First-principles data

Calculations on the reaction Mo((CH3)3CN)2Cl2(g) + SiH4(g) → Mo(s) + 2 CH3C(CH2)CH3(g) + SiCl2(g) + 3 H2(g) + N2(g) with optB88-vdW//rev-vdW-DF2 (remark: this method missed its lab check, putting depositions too far uphill) yield a ΔE_el for the reaction of 2.86 eV, a ΔG_rxn (200 °C, each gas at 1 bar) of -1.09 eV, a ΔG_rxn (300 °C, each gas at 1 bar) of -1.80 eV and a ΔG_rxn (400 °C, each gas at 1 bar) of -2.52 eV.

With rev-vdW-DF2, we obtain for the net deposition reaction HfF₄ (g) + 3 SiH₃N(CH₃)₂ (g) -> HfSi (s) + 3 CH₃NCH₂ (g) + 2 SiF₂ (g) + 6 H₂ (g) (remark: this method missed its lab check, putting depositions too far uphill) a ΔE_el for the reaction of 6.83 eV, a ΔG_rxn (200 °C, each gas at 1 bar) of 1.82 eV, a ΔG_rxn (300 °C, each gas at 1 bar) of 0.94 eV and a ΔG_rxn (400 °C, each gas at 1 bar) of 0.05 eV.

Calculations on the reaction 2 Ni(iPr-dad)2(g) + 9/2 [AlH(CH3)2]2(g) → Ni2Al3(s) + 6 AlH2(CH3)(g) + 12 CH3CCH(g) + 8 HCN(g) + 41/2 H2(g) (iPr-dad: 1,4-diisopropyl-1,4-diazabutadiene) with rev-vdW-DF2 (remark: this method missed its lab check, putting depositions too far uphill) yield a ΔE_el for the reaction of 49.42 eV, a ΔG_rxn (200 °C, each gas at 1 bar) of 15.15 eV, a ΔG_rxn (300 °C, each gas at 1 bar) of 9.30 eV and a ΔG_rxn (400 °C, each gas at 1 bar) of 3.45 eV.

With r2SCAN+rVV10//rev-vdW-DF2, we obtain for the formation of solid tungsten from WCl₅(g) and 5/6 B₂H₆(g) with release of 5/3 BCl₃(g) and 5/2 H₂(g) (remark: this method missed its lab check, putting depositions too far uphill) a ΔE_el for the reaction of -1.46 eV, a ΔG_rxn (200 °C, each gas at 1 bar) of -2.99 eV, a ΔG_rxn (300 °C, each gas at 1 bar) of -3.24 eV and a ΔG_rxn (400 °C, each gas at 1 bar) of -3.50 eV.